First-principles data

gaseous Si(tBu)Cl2, name: (tert-butyl)dichlorosilicon / PBE0-D3(BJ)//ωB97X-D3(BJ) (remark: not checked against measurements) / vertical ionization energy 8.09 eV / adiabatic ionization energy 7.06 eV / vertical electron affinity 1.25 eV / anion vertical detachment energy 2.77 eV
pristine Cu(111), reaction Hf(NMe2)4 → C8H23HfN4* + H* (by C-H scission; Hf(NMe2)4 = tetrakis(dimethylamido)hafnium) at a full inhibitor layer of 1,3-dimethylimidazol-2-ylidene (bound by IMe → C5H7N2* + ½ H2; 3.4 per nm²), less one molecule per cell,, 1.48 nm² cell / r2SCAN+rVV10 (remark: not checked against measurements; a product has no bond to the surface, and might desorb; the inhibitors move aside, over an unknown barrier) / reaction energy (from the separated reactants to the adsorbed products) 0.25 eV